DFT results

Compound & Symmetry & System & Functional & E_vac − E_VBM [eV] \\
\hline
CdMg3O4 & Cm & (010) surface, 8.4 Å film & GGA-PBE & 5.59 \\
ordered Hf0.5Zr0.5S2 & - & ultrathin sheet & GGA-PBE & 6.43 \\
Mg3P2 (0001) & P-3m1, No. 164 & t_film = 13.0 Å & GGA-PBE & 3.86 \\
In2Al2S5O (100) & C2, No. 5 & t_film = 13.6 Å & GGA-PBE & 5.76 \\